HSE06 hybrid DFT predicts that Cu3Al in No. 71 has a D(E) averaged from about 0.4 eV below to about 0.4 eV above E_F of 0.213 states/eV per atom.
HSE06 hybrid DFT predicts that a (11-20) slab of LuScO2 in No. 166 (slab thickness = 5.2 Å) (remark: doubtful: the gap is so narrow that the bands may be crossed or inverted) has a calculated smallest valence-to-conduction band gap at the same k-point of 0.352 eV.
WC gives a W substitutional on Ti (13-fold site) in Ti6FeIn2 in No. 189 (1 out of 18) (remark: doubtful: it includes the strain energy of another functional's geometry) an energy of substitution of 1.1 eV.
r2SCAN meta-GGA predicts that a (110) slab of Fe3Ni4 in No. 71 (slab thickness = 10.1 Å) has a D(E) averaged from about 0.2 eV below to about 0.2 eV above E_F of 0.706 states/eV per atom, a spin polarization P close to the Fermi level of -58.74 % and a largest local spin magnetic moment μ_spin of 3.244 μ_B.
PET-MAD-S 1.6 (machine-learned potential) gives a (110) slab of Sc2TiZn3 in No. 123 (slab thickness = 9.1 Å) a surface energy of 1.6 J/m2.
r2SCAN+rVV10 predicts that a (001) slab of BiAsS3 in No. 62 (slab thickness = 13.0 Å) has a calculated smallest valence-to-conduction band gap at the same k-point of 1.200 eV.
mBEEF predicts that a (110) slab of TaRu3Al2 in No. 123 (slab thickness = 8.7 Å) has a work function φ of 4.8 eV.
DFT (PBEsol) predicts that a (110) slab of Sc5Al3 in No. 123 (slab thickness = 6.6 Å) has a D(E) averaged from about 0.2 eV below to about 0.2 eV above E_F of 1.294 states/eV per atom.
GAM predicts that Ni3Cu3Al2 in No. 156 has a D(E) averaged from about 0.4 eV below to about 0.4 eV above E_F of 0.811 states/eV per atom, a spin polarization P close to the Fermi level of -50.83 % and a largest local spin magnetic moment μ_spin of 0.747 μ_B.
r2SCAN meta-GGA gives a Ta substitutional on Zr (next to 8 In and 4 Zr) in Zr4AuIn3 in No. 123 (1 out of 16) a lattice parameter a of 3.126 Å, a length of lattice vector c of 17.30 Å, a ⟨d⟩ from the doped site to its 12 NNs of 3.105 Å and a lattice volume change on a per-atom basis of -0.909 %.
HISS+SOC gives a (10-10) slab of Sc3Ru2NiSn3 (approximately 13 Å thick, indexed in the unit cell of the ordered structure) a calculated energy band gap of 0.0 eV.
r2SCAN meta-GGA gives a Pt substitutional on Pd in Ti3Pd in No. 223 (1 out of 8) a lattice parameter a of 5.039 Å, a ⟨d⟩ from the doped site to its 12 NNs of 2.804 Å and a lattice volume change on a per-atom basis of -0.122 %.
BEEF-vdW predicts that Ti3C2O in C2/m has a D(E) averaged from about 0.4 eV below to about 0.4 eV above E_F of 0.352 states/eV per atom.
PET-OMat-S (machine-learned potential) gives RuZn2Si in P63/mmc a lowest optical-branch frequency at the BZ center (negative for an imaginary mode) of 92.44 1/cm.
r2SCAN meta-GGA predicts that ordered GaP0.6As0.4 in No. 8 has a volume of 21 A^3/atom.
TM gives a (001) slab of Pd2AsSe in No. 14 (slab thickness = 11.4 Å) (remark: doubtful: it includes the strain energy of another functional's geometry) a surface energy of 1.0 J/m2.
BEEF-vdW predicts that a (001) slab of MnAl2Ge (approximately 8 Å thick, indexed in the unit cell of the ordered structure) has a D(E) averaged from about 0.2 eV below to about 0.2 eV above E_F of 0.402 states/eV per atom and a largest local spin magnetic moment μ_spin of 0.661 μ_B.
r2SCAN meta-GGA gives a (110) slab of ordered AlP0.5Sb0.5 in No. 122 (slab thickness = 8.2 Å) a calculated energy band gap of 1.3 eV.
HSEsol gives a (101) slab of copper(II) sulfate in No. 112 (slab thickness = 7.9 Å) (remark: doubtful: this k-mesh is coarse for a metal) a CBM depth below vacuum of 5.9 eV.
v2-sregTM gives a (100) slab of beta-silver aluminum oxide (slab thickness = 13.4 Å) a CBM depth below vacuum of 4.7 eV.
HSE06 hybrid DFT predicts that a neutral Mg vacancy defect (14-fold site) in Mg3Pd4Sb in No. 166 (32-atom cell, chemical potentials of the pure elements) (remark: doubtful: it includes the strain energy of another functional's geometry) has a defect formation enthalpy ΔH_f of 2.1 eV.
SG4 gives C substituting for S in Y6CuSe3S2 in C2/m (1 in 8) a D(E) averaged from about 0.4 eV below to about 0.4 eV above E_F of 0.440 states/eV per atom.
optPBE-vdW gives a neutral Mg vacancy defect (site 1 of 2) in Mg4CdZnSe6 in No. 10 (24-atom cell, chemical potentials of the pure elements) (remark: doubtful: it includes the strain energy of another functional's geometry) a defect formation enthalpy ΔH_f of 3.7 eV.
SevenNet-0 (machine-learned potential) gives BaSrSe2O8 in R-3 an E_f of -1.7 eV/atom.